| crystal | symmetry | system | functional | remark | result |
|---|---|---|---|---|---|
| Cu2ScMg | P4/mmm, No. 123 | - | DFT (r2SCAN) | - | length of lattice vector a 3.189 Å; cell parameter along the c axis 6.389 Å |
| TlSr2SbO6 | R-3, No. 148 | - | DFT (r2SCAN) | - | length of lattice vector a 5.897 Å; cell parameter along the c axis 13.98 Å |
| TiS2 | I41/amd, No. 141 | Sn replacing Ti (Sn_Ti), 1 in 8 | DFT (PBEsol) | - | length of lattice vector a 6.895 Å; cell parameter along the c axis 9.736 Å; average distance from the impurity site to the 6 nearest atoms 2.557 Å; volume change per atom 3.999 % |
| SnAg5Mg6 | Immm, No. 71 | In replacing Sn (In_Sn), 1 in 4 | DFT (r2SCAN) | doubtful: the k-mesh, or the interpolation on it, may be too coarse | length of lattice vector a 4.674 Å; unit-cell edge length b 6.828 Å; cell parameter along the c axis 14.12 Å |